DFT results

Y15Bi4Mg5AsSe15 (Pmm2) by r²SCAN+rVV10 → ρ 5.97 g/cm³, formation energy ΔE_cp relative to the most competing phases 87 meV atom⁻¹, cohesive energy of the solid 4.85 eV/atom, D(E_F) 0.29 per eV per atom
KOCN (R3m) by DFT-r2SCAN → ρ 1.70 g/cm³, formation energy ΔE_cp relative to the most competing phases 64 meV atom⁻¹, cohesive energy of the solid 5.10 eV/atom
LiRu7N (Imm2) by DFT-r2SCAN → ρ 10.72 g/cm³, formation energy ΔE_cp relative to the most competing phases 44 meV atom⁻¹, cohesive energy of the solid 5.67 eV/atom, D(E_F) 0.72 per eV per atom
NaLa3In2Se8 (Cmc21) by DFT-r2SCAN → ρ 5.74 g/cm³, cohesive energy of the solid 4.35 eV/atom
Co4Mn (#139) by DFT-r2SCAN → ρ 8.42 g/cm³, formation energy ΔE_cp relative to the most competing phases 18 meV atom⁻¹, cohesive energy of the solid 4.51 eV/atom, D(E_F) 0.76 per eV per atom
Y4Ba3O9 (#155) by DFT-r2SCAN → ρ 5.55 g/cm³, formation energy ΔE_cp relative to the most competing phases 24 meV atom⁻¹, cohesive energy of the solid 6.47 eV/atom
ordered Hf0.75Zr0.25N (#194) by DFT-r2SCAN → ρ 12.08 g/cm³, formation energy ΔE_cp relative to the most competing phases 30 meV atom⁻¹, cohesive energy of the solid 7.41 eV/atom, D(E_F) 0.21 per eV per atom
ordered CuGaTe1.5Se0.5 (#5) by r²SCAN+rVV10 → ρ 5.93 g/cm³, formation energy ΔE_cp relative to the most competing phases 12 meV atom⁻¹, cohesive energy of the solid 3.44 eV/atom
TaHf4N5 (#87) by DFT-r2SCAN → ρ 14.07 g/cm³, formation energy ΔE_cp relative to the most competing phases 97 meV atom⁻¹, cohesive energy of the solid 7.44 eV/atom, D(E_F) 0.22 per eV per atom
Ge5S6 (#12) by r²SCAN+D4 → ρ 3.30 g/cm³, formation energy ΔE_cp relative to the most competing phases 32 meV atom⁻¹
NOF3 (trifluoramine oxide) (#160) by r²SCAN+rVV10 → ρ 2.09 g/cm³, formation energy ΔE_cp relative to the most competing phases 13 meV atom⁻¹, cohesive energy of the solid 2.65 eV/atom
Sc7B8O3 (#187) by DFT-r2SCAN → ρ 3.99 g/cm³, formation energy ΔE_cp relative to the most competing phases 21 meV atom⁻¹, cohesive energy of the solid 6.48 eV/atom, D(E_F) 0.22 per eV per atom